{"compound": "(010) ZrNbNiP surface", "space_group": "No. 11", "system": "5.3 Å thick", "method": "HSE", "calculated band gap E_g [eV]": 0.00}
{"compound": "Sc8C2Bi3Pb", "space_group": "No. 38", "method": "GGA-PBEsol", "remark": "doubtful: it relaxed to a cell whose proportions differ from the given one's by over 8%", "calculated band gap E_g [eV]": 0.00}
{"compound": "HfZrIrCo", "space_group": "No. 216", "method": "HSE12s", "remark": "not the ground state", "calculated band gap E_g [eV]": 0.00}
{"compound": "PbN3Br", "space_group": "No. 11", "method": "DSH", "calculated band gap E_g [eV]": 4.24}
{"compound": "(110) Ra2CaWO6 surface", "space_group": "No. 225", "system": "12.0 Å thick", "method": "HSE", "calculated band gap E_g [eV]": 3.77}
{"compound": "(001) Ca2MgS3 surface", "space_group": "No. 71", "system": "11.6 Å thick", "method": "GGA-PBEsol", "calculated band gap E_g [eV]": 2.46}
{"compound": "(11-20) CoCu2Al3 surface", "space_group": "No. 156", "system": "4.1 Å thick", "method": "HSE", "calculated band gap E_g [eV]": 0.00}
{"compound": "ScGaO3", "space_group": "No. 15", "method": "HSE", "calculated band gap E_g [eV]": 5.30}
{"compound": "InBi2Se4", "space_group": "No. 166", "system": "nanosheet, 2L", "method": "HSE06+D3(BJ)", "calculated band gap E_g [eV]": 0.00}
{"compound": "ordered FrBr0.4I0.6", "space_group": "No. 12", "method": "r²SCAN+D3(BJ)-ATM", "calculated band gap E_g [eV]": 4.08}
{"compound": "BaIn", "space_group": "No. 63", "method": "LDA", "calculated band gap E_g [eV]": 0.00}
{"compound": "Nb2SnPb3", "space_group": "No. 43", "method": "GGA-PBEsol", "calculated band gap E_g [eV]": 0.00}
{"compound": "(010) Rb2BaSn2Se4 surface", "space_group": "No. 12", "system": "8.5 Å thick", "method": "HSE", "calculated band gap E_g [eV]": 1.92}
{"compound": "FrAlPo2", "space_group": "C2/c", "system": "(001) surface, 12.3 Å film", "method": "HLE16", "calculated band gap E_g [eV]": 2.29}
{"compound": "Cu2HgGeTe4", "space_group": "No. 31", "method": "HSE", "calculated band gap E_g [eV]": 0.48}
{"compound": "Ni3In2", "space_group": "P63/mmc", "method": "HSE", "calculated band gap E_g [eV]": 0.00}